DFT results

At the r²SCAN level, Hf<sub>3</sub>Se (No. 63) shows a calculated electronic band gap of 0.00 eV.
According to r²SCAN, divanadium carbide (No. 164) has a crystallographic density D<sub>x</sub> of 5.86 g/cc, a cohesion energy of 6.21 eV atom⁻¹ and an electronic DOS g(E<sub>F</sub>) of 0.352 per eV per atom. Experiment gives V2C (P-3m1) a density of 5.75 g/cm³ (Mo2C type, x-ray).
According to r²SCAN, Re<sub>7</sub>Co<sub>3</sub> (No. 4) has a crystallographic density D<sub>x</sub> of 18.32 g/cc, an energy relative to the most stable decomposition products of 60 meV/atom, a cohesion energy of 6.65 eV atom⁻¹ and an electronic DOS g(E<sub>F</sub>) of 0.79 per eV per atom.
According to HSE, Bi<sub>2</sub>Zr<sub>4</sub>O<sub>11</sub> (No. 15) has a HSE06 conduction-band complexity factor of 0.9, a m<sub>e</sub>* (HSE06, lightest direction) of 0.74 mₑ, a HSE06 electron effective mass along the heaviest direction of 1.59 mₑ, a smallest HSE06-calculated vertical energy difference between the electron band and the next band near the CB edge of 0.06 eV, an assured Fermi surface complexity factor for electrons from HSE06 of 0.9 and an assured conduction-band density of states effective mass at the HSE06 level of 1.08 mₑ.
At the r2SCAN+rVV10, against HSE06's band edges level, the point defect Sb<sub>Se</sub> in Mg<sub>2</sub>Cd<sub>3</sub>Se<sub>5</sub> (No. 119) shows an acceptor transition level relative to the valence band maximum of 1.25 eV and an energy separation between the deepest defect level and the nearest band edge of 1.01 eV.
According to r2SCAN+U, Mg3BeFe4P16O48 (P2) has a cell volume per atom of 11.9 Å³/atom.
According to r²SCAN, LaPtCuSn2 (P21/m) has a magnetic moment of 0.00 Bohr magnetons per atom.
According to HSE, barium metavanadate (No. 62) has a calculated min. direct gap of 4.41 eV.
At the r²SCAN level, a (010)-oriented Cu<sub>2</sub>SnSeS<sub>2</sub> surface (No. 36) (remark: on (010), next to Se and Sn) shows a r2SCAN H<sub>2</sub>(g) dissociative chemisorption barrier of 0.883 eV, an energy of the H<sub>2</sub> dissociation transition state with the r2SCAN functional of 0.88 eV and an E<sub>FS</sub>(H<sub>2</sub> dissociation, adjacent fragments, r²SCAN) of 0.11 eV.
At the r²SCAN level, a (013)-oriented HfTaRe surface (No. 74) shows a WF of 3.99 eV.
According to DFT-LDA, Hf<sub>3</sub>AlB<sub>8</sub> (No. 191) has a bulk modulus of 246 GPa.
At the GGA-PBEsol level, a (10-11)-oriented Mg<sub>2</sub>IrCu<sub>3</sub> surface (No. 166) shows a specific surface energy of 1.58 J m-2.
At the r²SCAN level, the (21-31) surface of SrPd3Zn2 (P6/mmm) shows a WF of 3.68 eV.
According to r2SCAN with the RPA's correction, NiPd<sub>2</sub> (No. 139) has an average vacancy-set energy with RPA correction of 1.72 eV.
According to derived from a search for surface states (r2SCAN), orthorhombic perovskite NdLuO<sub>3</sub> (remark: may differ on a face or cut of like energy; 4f levels left out) has a surface-to-bulk band gap ratio (semilocal DFT) of 68 %.
According to r²SCAN, the point defect Al<sub>i</sub> in Hf<sub>4</sub>Co<sub>2</sub>Cd<sub>5</sub> (No. 10) has a ΔM<sub>tot</sub> of the cell on adding one Al atom of 0.00 μ_B.
At the band alignment in G0W0 (on r2SCAN's bands) level, a (110)-oriented pyrochlore Nd<sub>2</sub>Pt<sub>2</sub>O<sub>7</sub> surface (remark: a learned potential puts a cut that couldn't be used 0.15 J/m² lower; 4f levels left out) shows a quasiparticle ionisation energy (IE) from G_0W_0 of 5.87 eV and an EA (G0W0, most stable surface) of 3.22 eV.
At the r2SCAN+U+rVV10 level, Mg<sub>2</sub>Sc<sub>2</sub>Ti<sub>2</sub>O<sub>9</sub> (No. 165) shows a crystallographic density D<sub>x</sub> of 3.91 g/cc.
According to r²SCAN, CuSn<sub>2</sub>As<sub>3</sub> (No. 9) has a cell volume per atom of 25.6 Å³/atom.
At the GGA-PBEsol level, Ti3Ir3Al2 (R3m) shows a cell volume per atom of 14.3 Å³/atom.
According to r²SCAN, a (111)-oriented lutetium hafnate pyrochlore surface (remark: perhaps lowered by a distortion) has a specific surface energy of 1.47 J m-2.
According to r²SCAN, TbIrGa3 (Pnma) has a shear modulus G of 47 GPa and a modulus of elasticity of 124 GPa.
According to TASK, ZrSiO4 (I41/amd) has a calculated difference between the minimum direct gap and the fundamental gap with the TASK functional of 0.20 eV.
According to r²SCAN, Pb15Zr16MoO48 (P1) has a calculated electronic band gap of 1.24 eV.